First-principles data

gas-phase reaction SiF(NMe2)3 → SiF(NMe2)2 + NMe2 by ωB97M(2)//PBE0-D3(BJ) (remark: not checked against measurements) => reaction enthalpy for bond cleavage at 298 K 428.7 kJ mol⁻¹
gas-phase reaction LaCp2(nPr) → LaCp2 + nPr by ωB97M-V//PBE0-D3(BJ) (remark: not checked against measurements) => reaction enthalpy for bond cleavage at 298 K 270.8 kJ mol⁻¹, reaction Gibbs free energy at 298 K and 1 bar 220 kJ mol⁻¹, reaction Gibbs free energy at 500 K and 1 bar 183 kJ mol⁻¹, reaction Gibbs free energy at 700 K and 1 bar 146 kJ mol⁻¹
the gas-phase reaction SeH(NEtMe) → SeH + NEtMe by ωB97M-V//PBE0-D3(BJ) (remark: not checked against measurements) => reaction enthalpy for bond cleavage at 298 K 195.5 kJ mol⁻¹, reaction Gibbs free energy at 298 K and 1 bar 146 kJ mol⁻¹, reaction Gibbs free energy at 500 K and 1 bar 114 kJ mol⁻¹, reaction Gibbs free energy at 700 K and 1 bar 82 kJ mol⁻¹
the gas-phase reaction CoI3 → CoI2 + I by ωB97M(2)//PBE0-D3(BJ) (remark: a ground state's spin is unsure; spin-orbit coupling is treated only roughly; the program warned about an electronic state) => reaction enthalpy for bond cleavage at 298 K 76.0 kJ mol⁻¹
the gas-phase reaction GeH2F2 → GeHF2 + H by ωB97M(2)//PBE0-D3(BJ) => reaction enthalpy for bond cleavage at 298 K 351.8 kJ mol⁻¹
gas-phase reaction Ta(NEt)(OiPr)3 → Ta(NEt)(OiPr)2 + OiPr by r2SCAN-D4//PBE0-D3(BJ) (remark: not checked against measurements) => reaction enthalpy for bond cleavage at 298 K 468.1 kJ mol⁻¹
gas-phase reaction MoH5 → MoH4 + H by ωB97M(2)//PBE0-D3(BJ) (remark: not checked against measurements) => reaction enthalpy for bond cleavage at 298 K 215.3 kJ mol⁻¹
gas-phase reaction Mo(NtBu)2(Me-amd)2 → Mo(NtBu)2(Me-amd) + Me-amd, Me-amd: N,N'-dimethylacetamidinato by PBE0-D3(BJ) (remark: not checked against measurements) => reaction enthalpy for bond cleavage at 298 K 269.5 kJ mol⁻¹, molar reaction entropy Δ_rS_m at 298 K and 1 bar 220 J/(mol K)
gas-phase reaction NbF4Br → NbF4 + Br by ωB97M-V//PBE0-D3(BJ) (remark: not checked against measurements) => reaction enthalpy for bond cleavage at 298 K 267.7 kJ mol⁻¹, reaction Gibbs free energy at 298 K and 1 bar 227 kJ mol⁻¹, reaction Gibbs free energy at 500 K and 1 bar 199 kJ mol⁻¹, reaction Gibbs free energy at 700 K and 1 bar 170 kJ mol⁻¹
the gas-phase reaction VMe4 → VMe3 + Me by ωB97M-V//PBE0-D3(BJ) => reaction enthalpy for bond cleavage at 298 K 211.1 kJ mol⁻¹, reaction Gibbs free energy at 298 K and 1 bar 163 kJ mol⁻¹, reaction Gibbs free energy at 500 K and 1 bar 131 kJ mol⁻¹, reaction Gibbs free energy at 700 K and 1 bar 100 kJ mol⁻¹
gas-phase reaction Ti(NEt2)(OMe)3 → Ti(OMe)3 + NEt2 by PBE0-D3(BJ) (remark: not checked against measurements) => reaction enthalpy for bond cleavage at 298 K 276.9 kJ mol⁻¹, molar reaction entropy Δ_rS_m at 298 K and 1 bar 220 J/(mol K)
gas-phase reaction InCl(OH)2 → InCl(OH) + OH by ωB97M(2)//PBE0-D3(BJ) (remark: not checked against measurements) => reaction enthalpy for bond cleavage at 298 K 349.9 kJ mol⁻¹
gas-phase reaction Hf(NMe2)2(OiPr)2 → Hf(NMe2)2(OiPr) + OiPr by ωB97M-V//PBE0-D3(BJ) (remark: not checked against measurements) => reaction enthalpy for bond cleavage at 298 K 509.3 kJ mol⁻¹, reaction Gibbs free energy at 298 K and 1 bar 455 kJ mol⁻¹, reaction Gibbs free energy at 500 K and 1 bar 415 kJ mol⁻¹, reaction Gibbs free energy at 700 K and 1 bar 376 kJ mol⁻¹
the gas-phase reaction WCl5(OtBu) → WCl5 + OtBu by CCSD(T)//PBE0-D3(BJ) (remark: not checked against measurements; spin-orbit coupling is treated only roughly) => reaction enthalpy for bond cleavage at 298 K 297.7 kJ mol⁻¹
gas-phase reaction B(SiCl3)Cl2 → BCl2 + SiCl3 by r2SCAN-D4//PBE0-D3(BJ) (remark: not checked against measurements) => reaction enthalpy for bond cleavage at 298 K 329.2 kJ mol⁻¹
gas-phase reaction BF2Cl → BF2 + Cl by r2SCAN-D4//PBE0-D3(BJ) (remark: not checked against measurements) => reaction enthalpy for bond cleavage at 298 K 499.5 kJ mol⁻¹